Simulation summary

According to r2SCAN, Mn solute at the fcc Rh Σ3 (111)[11̄0] STGB (coherent twin) (segregant areal density 1.33 nm^-2) (remark: this method missed its lab check) has a segregation energy from its most stable site in bulk Rh (negative if bound) (most stable site) of -0.07 eV.

According to RPBE, C diffusion along the coincidence interface of Rh(111) with Si-terminated 3C-SiC(111) (4:3 coincidence cell, rotation angle 30°, SiC strained by 0.7% and 0.7%) (remark: the same calculation in r2SCAN missed its lab check; an idealized interface) has a segregation energy from its most stable site in bulk Rh (negative if bound) of -0.37 eV.